{"formula": "Mn2Pd3Al", "sg": "P2/m", "xc": "r2SCAN + SOC", "orbital moments (spins along [4 0 −1], Mn) [μB]": 0.011, "orbital moments (spins along b, Mn) [μB]": 0.012}
{"formula": "Y2TiZnAs2O2", "sg": "P-4m2", "xc": "r2SCAN + SOC", "orbital moments (spins along c, Ti) [μB]": -0.017, "orbital moments (spins along b, Ti) [μB]": -0.012}
{"formula": "MnPd15Sb4", "sg": "P4/mmm", "xc": "r2SCAN + SOC", "orbital moments (spins along c, Mn) [μB]": 0.015, "orbital moments (spins along a, Mn) [μB]": 0.015}
{"formula": "CrPt9Sn2", "sg": "P4/mmm", "xc": "r2SCAN + SOC", "orbital moments (spins along c, Cr) [μB]": 0.138, "orbital moments (spins along [110], Cr) [μB]": 0.128}
{"formula": "Mn2RhAu", "sg": "Pmmm", "xc": "r2SCAN + SOC", "orbital moments (spins along c, Mn) [μB]": 0.006, "orbital moments (spins along b, Mn) [μB]": 0.011}
{"formula": "Pb2MnF11", "sg": "Ibam", "xc": "r2SCAN + SOC", "orbital moments (spins along b, Mn) [μB]": -0.005}
{"formula": "Ta2MnSi3", "sg": "P6_3/mmc", "xc": "r2SCAN + SOC", "orbital moments (spins along a, Mn) [μB]": 0.030}
{"formula": "WFeRhIr", "sg": "I-4m2", "xc": "r2SCAN + SOC", "orbital moments (spins along a, Rh) [μB]": 0.006, "orbital moments (spins along a, Ir) [μB]": 0.012}
{"formula": "ScFe2B6", "sg": "Immm", "xc": "r2SCAN + SOC", "orbital moments (spins along [0 1 −0.46], Fe) [μB]": 0.019, "orbital moments (spins along a, Fe) [μB]": 0.016}
{"formula": "MnZnSb", "sg": "P21/m", "xc": "r2SCAN + SOC", "orbital moments (spins along [−0.09 0 1], Mn) [μB]": 0.033, "orbital moments (spins along b, Mn) [μB]": 0.026}
{"formula": "Fe2RhCu", "sg": "I4/mmm", "xc": "r2SCAN + SOC", "orbital moments (spins along c, Fe) [μB]": 0.062, "orbital moments (spins along c, Rh) [μB]": 0.056, "orbital moments (spins along c, Cu) [μB]": 0.006, "orbital moments (spins along a, Fe) [μB]": 0.055, "orbital moments (spins along a, Rh) [μB]": 0.053, "orbital moments (spins along a, Cu) [μB]": 0.007}
{"formula": "CoIr4Ga3", "sg": "I4/mmm", "xc": "r2SCAN + SOC", "orbital moments (spins along c, Ir) [μB]": 0.003, "orbital moments (spins along a, Ir) [μB]": 0.005}
{"formula": "Fr3CaMn2F9", "sg": "P-3m1", "xc": "r2SCAN + SOC", "orbital moments (spins along c, Mn) [μB]": 0.002, "orbital moments (spins along a, Mn) [μB]": 0.002}
{"formula": "KCrF3", "sg": "P4/mmm", "xc": "r2SCAN + SOC", "orbital moments (spins along a, Cr) [μB]": -0.010}
{"formula": "Tl2MnCl4", "sg": "P21/m", "xc": "r2SCAN + SOC", "orbital moments (spins along [1 0 −0.05], Mn) [μB]": 0.005, "orbital moments (spins along b, Mn) [μB]": 0.006}
{"formula": "FeRh4Zn3", "sg": "Pmmm", "xc": "r2SCAN + SOC", "orbital moments (spins along a, Fe) [μB]": 0.059, "orbital moments (spins along c, Fe) [μB]": 0.054}
{"formula": "MnPd4Pt", "sg": "P2/m", "xc": "r2SCAN + SOC", "orbital moments (spins along c, Mn) [μB]": 0.029, "orbital moments (spins along a, Mn) [μB]": 0.020}
{"formula": "ScCr4Al8", "sg": "I4/mmm", "xc": "r2SCAN + SOC", "orbital moments (spins along c, Cr) [μB]": -0.004, "orbital moments (spins along a, Cr) [μB]": -0.007}
{"formula": "BaCu2CrS4", "sg": "I222", "xc": "r2SCAN + SOC", "orbital moments (spins along [0.12 0 1], Cr) [μB]": -0.021}
{"formula": "MnRu3", "sg": "P6_3/mmc", "xc": "r2SCAN + SOC", "orbital moments (spins along c, Mn) [μB]": 0.026, "orbital moments (spins along c, Ru) [μB]": 0.048, "orbital moments (spins along a, Mn) [μB]": 0.026, "orbital moments (spins along a, Ru) [μB]": 0.041}
{"formula": "HfFe6Ga6", "sg": "Immm", "xc": "r2SCAN + SOC", "orbital moments (spins along a, Hf) [μB]": -0.016, "orbital moments (spins along c, Hf) [μB]": -0.023}
{"formula": "Ni2Pt", "sg": "C2/m", "xc": "r2SCAN + SOC", "orbital moments (spins along [0.02 0 1], Pt) [μB]": 0.081, "orbital moments (spins along [1 0 0.47], Pt) [μB]": 0.080}
{"formula": "MnSnSb", "sg": "Fmmm", "xc": "r2SCAN + SOC", "orbital moments (spins along c, Mn) [μB]": 0.042, "orbital moments (spins along b, Mn) [μB]": 0.029}
{"formula": "Mg4CoSn", "sg": "Immm", "xc": "r2SCAN + SOC", "orbital moments (spins along b, Sn) [μB]": 0.002, "orbital moments (spins along c, Sn) [μB]": 0.001}
{"formula": "Y2FeCoSi2", "sg": "P-4m2", "xc": "r2SCAN + SOC", "orbital moments (spins along c, Fe) [μB]": 0.031, "orbital moments (spins along c, Co) [μB]": 0.048, "orbital moments (spins along a, Fe) [μB]": 0.042, "orbital moments (spins along a, Co) [μB]": 0.041}
{"formula": "ScCoAs", "sg": "Pnma", "xc": "r2SCAN + SOC", "orbital moments (spins along b, Sc) [μB]": -0.010, "orbital moments (spins along c, Sc) [μB]": -0.007, "orbital moments (spins along c, Co) [μB]": 0.064}
{"formula": "Fe2Rh3Pd", "sg": "P4/mmm", "xc": "r2SCAN + SOC", "orbital moments (spins along c, Fe) [μB]": 0.059, "orbital moments (spins along a, Fe) [μB]": 0.057}
{"formula": "NiPt3Al", "sg": "Cmcm", "xc": "r2SCAN + SOC", "orbital moments (spins along b, Ni) [μB]": 0.016, "orbital moments (spins along c, Ni) [μB]": 0.011}
{"formula": "CaMnF6", "sg": "C2/m", "xc": "r2SCAN + SOC", "orbital moments (spins along [1 0.19 0.75], Mn) [μB]": -0.017, "orbital moments (spins along [0.16 −0.60 1], Mn) [μB]": -0.017}
{"formula": "Co2Ni5Pd2", "sg": "C2/m", "xc": "r2SCAN + SOC", "orbital moments (spins along [1 0 0.37], Co) [μB]": 0.092, "orbital moments (spins along [1 0 0.37], Pd) [μB]": 0.028, "orbital moments (spins along b, Pd) [μB]": 0.027}
{"formula": "NbFePt6", "sg": "P4/mmm", "xc": "r2SCAN + SOC", "orbital moments (spins along c, Nb) [μB]": 0.008, "orbital moments (spins along c, Fe) [μB]": 0.045, "orbital moments (spins along a, Fe) [μB]": 0.048}
{"formula": "MnRh3Ga4", "sg": "P4/mmm", "xc": "r2SCAN + SOC", "orbital moments (spins along c, Mn) [μB]": 0.026, "orbital moments (spins along a, Mn) [μB]": 0.007}